Computed values

Within r²SCAN+rVV10, the band of the Hf-N stretch of NH2 bonded to Hf (mixed with the rock of CH3 bonded to N; 2 modes per cell) at the reacting site before the step N-Hf(NH2)(NMe2)2* + NH3 → N-Hf(NH2)2(NMe2)* + HNMe2 (earlier: Hf(NMe2)4 binds at N-H and loses NMe2 as HNMe2, then NH3 replaces the grafted group's NMe2 with NH2, releasing HNMe2) on β-Si<sub>3</sub>N<sub>4</sub>(0001) with NH<sub>2</sub> and NH coverages of 6.0 and 6.0 nm⁻² (computational cell 1.5 nm² in area) (remark: less sure, as it couples to atoms that were held) is found to have a portion of the band attributable to the stated motion of 31 %.
Within HSE06, a tungsten dopant on a hafnium site next to hydrogen at an interstitial site in monoclinic HfO<sub>2</sub> (spin-polarized, total moment 2 μB at charge state -1 and 1 μB at charge state -2, not the lowest-energy structure but a metastable one at charge state -2) (remark: such values missed their lab check) is found to have an E(q = -1, R<sub>eq</sub> of q = -2) − E(q = -1, R<sub>eq</sub> of q = -1) of 1.22 eV, a S<sub>HR</sub> in charge state -1, from the geometry of charge state -2 of 40, an effective vibrational quantum ħΩ at charge -1 along the generalized coordinate Q between charge states -1 and -2 of 25 meV and an effective vibrational quantum ħΩ at charge -2 along the generalized coordinate Q between charge states -1 and -2 of 23 meV.
Al on Si's site next to F on O's site in ZrSiO4 in I41/amd (charge -1, spin 1/2, about Cs symmetry, nucleus: Zr with 7 O at 2.16 to 2.34 Å and 1 F at 2.25 Å, with the most spin) was studied in r²SCAN on HSE06 geometries, where its atomic spin population (Voronoi partitioning) equals 0.630 electrons.
A Ga atom (bonded to 4 O; 2.87 Å from the defect) at interstitial H (charge -1; as H on metal; nearest metals Ga at 1.6 Å, Zn at 1.8 Å, Ga at 2.8 Å, Ga at 2.9 Å and Ga at 3.0 Å) in a-InGaZnO (In:Ga:Zn = 1:4:1) was studied in HSE06 on r²SCAN geometries (remark: such values missed their lab check; a learned potential made the glass; usually not the lowest form at this charge), where its gallium-71 quadrupolar coupling C_Q equals 12.5 MHz.
Within collision-limit rate theory on CCSD(T)//ωB97X-D3(BJ), the metathesis reaction Ti(CH<sub>3</sub>)<sub>3</sub>F + Al(CH<sub>3</sub>)<sub>3</sub> → Ti(CH<sub>3</sub>)<sub>4</sub> + Al(CH<sub>3</sub>)<sub>2</sub>F in the gas phase (remark: not checked against measurements; no saddle was found, and the real rate may be far lower) is found to have a log10 of an upper limit on the rate constant (cm³ molecule⁻¹ s⁻¹) at 100 °C in the high-pressure limit of -13.2, a log10 of an upper limit on the rate constant (cm³ molecule⁻¹ s⁻¹) at 200 °C in the high-pressure limit of -12.3, a log10 of an upper limit on the rate constant (cm³ molecule⁻¹ s⁻¹) at 300 °C in the high-pressure limit of -11.7 and a log10 of an upper limit on the rate constant (cm³ molecule⁻¹ s⁻¹) at 400 °C in the high-pressure limit of -11.3.
the reaction CH3CH(CH3)OH* → CH3CH(CH3)O* + H* on Ir(111) precovered with 2.9 CH2CHCH2 per nm² (1.03 nm² cell) was studied in rev-vdW-DF2 (remark: this method missed its lab check on clean surfaces' barriers; the layer rearranges into a higher form than its reference, and a lower one may exist), where its activation energy (E<sub>a</sub>) relative to the adsorbed reactant state equals 0.54 eV.
Within r2SCAN, Al3Sc in Pm-3m (L12 structure, in uniaxial strain normal to (110), lateral lattice held) is found to have a minimum eigenvalue of the acoustic tensor at 18% tensile strain of 9.5 GPa and a minimum eigenvalue of the acoustic tensor at 21% tensile strain of 8.2 GPa.
Within G0W0@ωB97X-D3(BJ)//ωB97X-D3(BJ), gaseous SnH3(NEt2) (name: (diethylamido)trihydridotin) (remark: not checked against measurements) is found to have a binding energy of occupied level 14, counted from the highest, with levels of like energy grouped of 20.5 eV, a binding energy of occupied level 15, counted from the highest, with levels of like energy grouped of 22.8 eV, a binding energy of occupied level 16, counted from the highest, with levels of like energy grouped of 24.4 eV and a binding energy of occupied level 17, counted from the highest, with levels of like energy grouped of 27.3 eV.
Within binary-encounter-Bethe (BEB) theory on Hartree-Fock orbitals with an ωB97M-V threshold, gaseous Ni(OH)(dmamp) (name: (1-dimethylamino-2-methyl-2-propoxo)(hydroxo)nickel) (remark: not checked against measurements; its ionization threshold is unsure) is found to have a total EI cross section (10 eV) of 0.0776 Å², a total EI cross section (12 eV) of 0.393 Å², a total EI cross section (15 eV) of 1.85 Å², a total EI cross section (20 eV) of 6.02 Å², a total EI cross section (30 eV) of 12.9 Å² and a total EI cross section (50 eV) of 19.6 Å².
An In atom (bonded to 5 O at 2.06 to 2.26 Å) in a-InGaZnO (In:Ga:Zn = 4:1:1) (defect-free, melt-quenched sample 5) was studied in LAK on r²SCAN geometries (remark: such values missed their lab check, which had only other elements; a learned potential made the glass), where its QCC C_Q for In-115 equals 153 MHz.
A vacancy of Ge next to a vacancy of Ge in diamond-cubic Ge in Fd-3m (in its lowest form at each charge) was studied in HSE06 (remark: the spin is unsure), where its change in defect formation energy at -1.5% volumetric strain under hydrostatic deformation, charge state 0 equals -200 meV, its change in defect formation energy at +1.5% volumetric strain under hydrostatic deformation, charge state 0 equals 159 meV, its change in defect formation energy at -2% biaxial strain in the (001) plane, most favorable orientation, charge state 0 equals -496 meV, its change in defect formation energy at +2% biaxial strain in the (001) plane, most favorable orientation, charge state 0 equals 153 meV, its change in defect formation energy at -1% strain under uniaxial stress along [110] for charge state 0, most favorable orientation equals -164 meV and its change in defect formation energy at +1% strain under uniaxial stress along [110] for charge state 0, most favorable orientation equals 11 meV.
Within rev-vdW-DF2, Ta in place of one Al atom in the top plane of the Al-terminated NiAl(100) surface is found to have a vertical offset of Ta above the highest atoms of the clean substrate of 0.25 Å, a shift of Ta from its lattice site of 0.25 Å, a Ta–Ni NN distance of 2.59 Å, a Ta–Al NN distance of 2.83 Å, a net Bader charge of Ta of 0.49 e and a maximum displacement of the host atoms of 0.10 Å.
a 2-atom Ru cluster on Si(100)-(2×1), with one OH and one H on each dimer, and every OH on the same side of the row (lowest form found, including any reaction with the surface) was studied in r²SCAN+rVV10 (remark: may include a change of the surface itself; an atom lies within the surface; the lowest form lies wholly beneath the top layer; it reacts with the surface, and a lower structure may well be missing), where its shortest Ru-Ru distance in the cluster equals 2.80 Å and its metal–support adhesion energy of the whole cluster, with the free cluster held in its adsorbed shape (positive if bound) equals 10.63 eV.
An O atom (bonded to 2 In and 2 Zn at 1.90 to 2.22 Å) in amorphous indium-zinc oxide (1:2 In:Zn) (defect-free, melt-quenched sample 5) was studied in r²SCAN with semicore states (remark: such values missed their lab check; a learned potential made the glass), where its ¹⁷O quadrupole coupling constant (C_Q) equals -3.08 MHz.
A Si atom (bonded to 3 C and Cl) of intact adsorbed SiMe3Cl on clean Ta(110) (0.81 nm⁻² coverage) was studied in PBEsol ΔSCF on r²SCAN+rVV10 geometries (remark: not checked against measurements; at best metastable, as a reacted form is lower; a charge-transfer final state, so the main line may lie higher), where its Si 2p3/2 core-level shift relative to Si bonded to 3 C and Cl in gas-phase SiMe3Cl (adsorbate-free surface's work function added) equals -0.84 eV.
Within harmonic transition-state theory on RPBE//rev-vdW-DF2, the reaction SiH3N(CH3)2* → N(CH3)2* + SiH3* on Si-terminated IrSi(011) (axes b < a < c) precovered with 2.5 CH2CHCH2 per nm² (slab area 1.57 × 10⁻¹⁴ cm² per cell) (remark: the layer rearranges into a higher form than its reference, and a lower one may exist; the path may rise further; any barrier to entering the layer is left out; only an estimate, as no saddle converged; may be too fast, as any rise to the separated fragments isn't counted) is found to have a log10(reaction probability per collision from the gas) at 300 °C, site blocking by the layer ignored of -21.0.
Within PBEsol, Ruddlesden-Popper Sr4Ti3O10 with 2 Hf for Ti in 2 formula units (lowest arrangement found, stress-free, space group P21/c) (remark: not checked against measurements; the Ruddlesden-Popper cell can't hold tilts that may lower it) is found to have an ω<sub>min</sub> of the optical phonons at Γ (34-atom cell, nonanalytic term excluded) of 58 cm⁻¹ and a highest long-wavelength optical phonon frequency (34-atom cell, no longitudinal-transverse splitting) of 842 cm⁻¹.
Sc on Ga's site next to Si on Ga's site in wurtzite GaN in P63mc (charge +1, atom: N with 1 Si at 1.75 Å, 2 Ga at 1.99 to 2.00 Å and 1 Sc at 2.12 Å, 1.8 Å from the defect) was studied in HSE06 ΔSCF on r²SCAN geometries (remark: such values missed their lab check), where its E<sub>B</sub>(N 1s) − E<sub>B</sub>(N 1s, perfect crystal) equals 0.51 eV.
Within r²SCAN+rVV10, a freestanding (110)-oriented rutile SnO<sub>2</sub> (P42/mnm) film 6 cation layers thick (p(2×1), clean surfaces, 2 substitutional Ga at Sn sites with 1 O vacancy per 43 Å² cell, dopants in the surface cation layer) (remark: not checked against measurements; the k-mesh can miss a band edge) is found to have an ionisation energy I for the face near the dopant sites of 7.85 eV, an ionization energy (IE) on the side opposite the dopants of 7.76 eV, an E<sub>vac</sub> − E<sub>CBM</sub> at the surface near the dopants of 6.50 eV, a depth of the conduction band minimum below the vacuum level of the far face of 6.41 eV and a calculated bandgap energy (counting any surface states) of 1.35 eV.
An In atom (bonded to 5 O and 1 H; to 5 O without the defect; 1.91 Å from the defect) at interstitial H (charge -1; as H on metal; nearest metals Ga at 1.7 Å, In at 1.9 Å, Ga at 2.9 Å, Ga at 3.0 Å and In at 3.5 Å) in amorphous indium-gallium oxide (1:1 In:Ga) was studied in HSE06 on r²SCAN geometries (remark: such values missed their lab check, which had only other elements; a learned potential made the glass; usually not the lowest form at this charge), where its QCC C_Q for In-115 equals -67 MHz.
The etch step CF3I(g) → CF3 (on 1 O and 2 Sr) + I (on 2 Sr), with the surface's Ti-O, Sr-O and Sr-O parted (CF3I breaking its C-I bond) on adsorbate-free, SrO-terminated (001) slab of tetragonal SrTiO<sub>3</sub> (periodic surface cell, 1.21 nm² in area) was studied in RPBE//r²SCAN+rVV10 (remark: not checked against measurements), where its activation energy from the adsorbed state equals 1.94 eV, its E<sub>TS</sub> − E<sub>separated</sub> reactants equals 1.42 eV and its barrier height for the reverse reaction equals 4.54 eV.
the aqueous oxidation of the Si-Si bond of Si(OH)3-SiH2PH2 (a cluster model of phosphorus-doped silicon) by HO2⁻ (reactants plus 3 explicit H2O, etchant conc. 1 M, multistep oxidative route) was studied in DLPNO-CCSD(T)/CBS//B3LYP-D4 plus ωB97M-V/SMD solvation (remark: this method missed its lab check), where its maximum Gibbs energy rise from the reactants or any minimum to a later transition state at 25 °C equals 41.0 kJ/mol and its log10 of the Eyring rate constant per bond (s⁻¹) at 25 °C and 1 M etchant equals 5.6.
Within LAK on r²SCAN geometries, an O atom (bonded to 1 In and 2 Ga; 2.73 Å from the defect) at an O vacancy holding one H (charge -1; as H on metal; the missing O was bonded to 1 In and 2 Ga; nearest metals In at 1.7 Å, Ga at 1.9 Å, Ga at 2.4 Å, In at 3.2 Å and Ga at 3.4 Å) in amorphous indium-gallium oxide (2:1 In:Ga) (remark: such values missed their lab check; a learned potential made the glass; it may ionize in a larger cell; metals trap two of the electrons, and in HSE06 such forms are almost never as stable as charge +1; the sign means little, as η is near 1) is found to have a ¹⁷O quadrupole coupling constant (C_Q) of -4.19 MHz.
Within r²SCAN+rVV10, Pca2₁ ZrO<sub>2</sub> with 12.5% Ti on the cation sites (-2% biaxially strained (111) film, disorder represented by a single Zr<sub>28</sub>Ti<sub>4</sub>O<sub>64</sub> SQS, concerted polarization flip along the tetragonal pathway) (remark: the tetragonal structure is distorted) is found to have a saddle-point volume per cation site of 33.11 Å³ and a calculated bandgap energy (at the transition state) of 3.60 eV.
Within LDA, ZrO<sub>2</sub> (polar orthorhombic Pca2₁) doped with Sr on 6.25% of the cation sublattice and charge-balanced by vacancies on 3.12% of O sites (biaxially strained (0%) (001) film, single Zr<sub>30</sub>Sr<sub>2</sub>O<sub>62</sub> SQS, coherent polarization reversal, O-crossing path through Pbcm (cation planes traversed)) (remark: the same calculation in r2SCAN+rVV10 missed its lab check; real films switch at far lower fields) is found to have an intrinsic coercive field from the maximum slope of the switching path, forward of 16.0 MV/cm and an E<sub>c</sub>,int from the path's maximum slope, backward direction of 16.0 MV/cm.
A regular Si-Si bond with added H (charge -1; 0.3 Å into the amorphous SiO2 from the interface; nearest its centre are Si at 1.4 Å, Si at 1.8 Å and O at 1.9 Å) in a stack of SiO<sub>2</sub>/Si(001) was studied in PBEsol on HSE06 geometries (remark: atoms' shifts narrowly missed their lab check; one small model of the interface; the passivant doesn't stay bonded at the defect), where its defect-induced initial-state Si 2p CLS of a single atom at 3.8 Å from the centre of the defect equals -0.30 eV, its defect-induced initial-state Si 2p CLS of a single atom at 3.9 Å from the centre of the defect equals -0.93 eV, its defect-induced initial-state Si 2p CLS of a single atom at 4.0 Å from the centre of the defect equals -0.60 eV, its defect-induced initial-state Si 2p CLS of a single atom at 4.3 Å from the centre of the defect equals -0.31 eV, its defect-induced initial-state Si 2p CLS of a single atom at 4.4 Å from the centre of the defect equals -0.25 eV and its defect-induced initial-state O 1s CLS of a single atom at 4.5 Å from the centre of the defect equals -0.31 eV.
Within LC-ωPBE-D3(BJ)/SMD//B3LYP-D4, aqueous-phase scission of the gallium–nitrogen bond in GaCl<sub>2</sub>(H<sub>2</sub>O)-NHGa(OH)<sub>2</sub>(H<sub>2</sub>O) (a molecular model for GaN) by HCl (with 3 extra waters treated explicitly, 1 mol L⁻¹ preassembled etchant, metal first coordinates the incoming group) (remark: this method missed its lab check; the change with temperature is unreliable; the metal has fewer neighbors than in many solids, so may react far more easily than its film; the metal may hold too few waters; ωB97M-V's barriers on metals are below measured ones; forms with a further bridge, which can be much lower, were left out) is found to have a common logarithm of the transition-state theory (TST) rate per bond per second with 1 molar pre-associated etchant at 80 °C of 1.7.
Within r2SCAN, W on Si's site at the C core of the basal 90° Shockley partial in SiC in P6<sub>3</sub>mc (4H polytype, Burgers vector 1/3⟨1-100⟩, line along ⟨11-20⟩, glide plane (0001), core structure: glide set, with the single-period reconstruction, one defect per 12.3 Å of line) (remark: this method missed its lab check in Si; the clean core has a lower form, which was corrected for) is found to have a binding energy to the dislocation (positive = attractive) for a mid-gap Fermi level, charge state 0 at the core and +1 in the bulk of 2.74 eV, a segregation energy to the dislocation for charge state +2, sign chosen so that positive means attraction of 1.44 eV, a segregation energy to the dislocation for charge state +1, sign chosen so that positive means attraction of 1.91 eV and a segregation energy to the dislocation for charge state 0, sign chosen so that positive means attraction of 2.78 eV.
Within r²SCAN+rVV10, the band of the torsion of OH bonded to Si (one mode per cell) at the reacting site after the step O-H* + HfCp(NMe2)3 → O-Hf(NMe2)3* + CpH on α-cristobalite SiO2(101) with 4.9 single silanols per nm² (1.6 nm² cell) (remark: not checked against measurements; the product may have lower forms) is found to have an IR intensity per cell with the field normal to the surface of 17 km/mol.
the gas-phase protolysis NbCp(CO)4 + N2H4 → Nb(NH2NH)(CO)4 + CpH was studied in PW6B95-D3(BJ)//ωB97X-D3(BJ) (remark: the same calculation in ωB97M-V missed its lab check on transition metals' reaction enthalpies), where its enthalpy of reaction at 298 K equals 144.2 kJ/mol.
A surface Cu atom (bonded to 9 Cu, and to La of the adsorbate; level with the adsorbate-free surface's top heavy atom) beside intact adsorbed LaCp3 on clean Cu(111) (1.14 nm⁻² coverage) was studied in r²SCAN on r²SCAN+rVV10 geometries (remark: at best metastable, as a reacted form is lower), where its ground-state partial charge on Cu from Bader analysis equals -0.19 e and its Bader charge on Cu in the core-hole state, including the charge of the hole equals 0.28 e.
Within RPBE, In substituting for Cu at the (112)[1-10] symmetric tilt grain boundary in θ-CuAl2 (one solute atom per 0.83 nm²) (remark: not checked against measurements; a lower, rearranged form isn't counted; the fracture surfaces are metastable) is found to have a solute-induced change in the work of separation per solute atom in the Rice-Wang model, lowest-energy site on either fracture surface (negative = embrittling) of -1.54 eV.